Al2O3(001) [P21/c], 5.0 Å thick
functional: MACE-MPA-0 (machine-learned potential)
surface formation energy: 0.8 J m-2
measured: Al2O3 (phase not stated): mean surface energy = 0.905 J/m² (face)

Ni3AuBi8(0001) [R-3], 7.5 Å thick
functional: r2SCAN
mean nearest-neighbor separation: 2.639 Å
z_max − z_min of the slab's atomic positions: 6.138 Å
smallest interatomic separation: 2.576 Å

K4HClBr2 [P2/m], substitutional selenium on the chlorine site, 1 out of 4
functional: r2SCAN
net spin magnetic moment per cell: 1 μB

LaNiO3 [R-3c], Na substituting for La, 1 in 8
functional: r2SCAN
spin polarization ratio near the Fermi energy: 55.49 %

Mo2Sn2Se7S [Pm]
functional: r2SCAN+rVV10
ρ: 6.016 g/cc
mean nearest-neighbor separation: 2.561 Å
unit cell dimension a: 6.530 Å
b-axis lattice constant: 3.452 Å
unit cell dimension c: 12.42 Å
lattice parameter β (conventional cell): 90.03 °

MgCdZnO3 [C2/m], substitutional yttrium on the magnesium site, 1 out of 6
functional: HSE06
remark: doubtful: it includes the strain energy of another functional's geometry
energy of substitution: -1.3 eV

Ta3NbV [C2/m], (100) surface, 13.2 Å film
functional: r2SCAN+SOC
WF: 3.7 eV

Sc3Pd2Zn7 [C2/m], neutral Sc-on-Zn antisite (site 2 of 3), 36-atom cell, from the pure elements
functional: SOGGA
remark: doubtful: it includes the strain energy of another functional's geometry
E_form: 0.2 eV

TiVC [I-4m2], neutral carbon vacancy (next to 4 Ti and 2 V), 30-atom cell, chemical potentials of the pure elements
functional: MS1
remark: doubtful: it includes the strain energy of another functional's geometry
E_form: 2.1 eV

Ba2CuP2O8, (001) film, about 13 Å thick, with Se for the outermost O
functional: PBEsol
remark: doubtful: the gap is so narrow that the bands may be crossed or inverted
calculated VBM–CBM gap: 0.0 eV

Sn4SbAs2 [I-42m]
functional: LDA
density of electronic states g(E) within roughly 0.2 eV on either side of the Fermi level: 0.366 states/eV per atom

MnFe2Al [I4/mmm], substitutional indium on the manganese site, 1 out of 8
functional: N12
remark: doubtful: the moment doesn't fit the electron count, so bands are partly filled on this k-mesh
net spin magnetic moment per cell: 1.52 μB
largest on-site spin moment: 2.063 μB

Cu4SiGeTe6 [Cm]
functional: PBEsol+D3(BJ)
density of electronic states g(E) within roughly 0.4 eV on either side of the Fermi level: 0.229 states/eV per atom

CsPtF6(11-20) [R-3m], 8.0 Å thick
functional: HSE06
WF: 8.9 eV

Nb2Ni3Al [P63/mmc]
functional: r2SCAN+rVV10
volume per atom: 13 Å³/atom

Ti2ZnSn(100) [I4/mmm], 8.0 Å thick
functional: rVV10
density of electronic states g(E) within roughly 0.2 eV on either side of the Fermi level: 1.078 states/eV per atom

CaCu2Si [P63/mmc]
functional: PBEsol
bulk modulus B: 74 GPa

Zr2PtS6 [P-3m1], substitutional bismuth on the platinum site, 1 out of 4
functional: r2SCAN
remark: doubtful: it includes the strain energy of another functional's geometry
energy of substitution: 1.3 eV

SnGe2SiO8 [P2/m], neutral germanium vacancy, 48-atom cell, chemical potentials of the pure elements
functional: HSE06
remark: doubtful: it includes the strain energy of another functional's geometry
E_form: 12.9 eV

Ba8ZnGa2 [C2/m]
functional: PET-MAD-S 1.6 (machine-learned potential)
arithmetic mean of the Voigt and Reuss shear moduli: 7.30 GPa
E_Hill: 18.44 GPa
Hill-averaged Poisson ratio: 0.262
longitudinal sound velocity vl (polycrystalline): 2.237 km s⁻¹
transverse acoustic velocity vT in polycrystalline form: 1.270 km s⁻¹
θD^el: 119.6 K

HgB4O7 [Pmn21], substitutional silicon on the boron site (site 2 of 2), 1 out of 16
functional: r2SCAN
calculated widest band gap in the vicinity of the Fermi level: 4.182 eV
calculated energy of the lowest unoccupied state relative to the highest occupied state: 0.000 eV

Pt4Cu5Ge [P-1], neutral platinum vacancy (next to 8 Cu, 1 Ge and 3 Pt), 30-atom cell, chemical potentials of the pure elements
functional: HSE06
remark: doubtful: it includes the strain energy of another functional's geometry
E_form: 1.7 eV

Sr2PbSnO6 [P21/c], substitutional bismuth on the lead site, 1 out of 4
functional: HSE06
remark: doubtful: it includes the strain energy of another functional's geometry
energy of substitution: 0.2 eV

Ga3N2P [P3m1]
functional: r2SCAN
volume per atom: 14 Å³/atom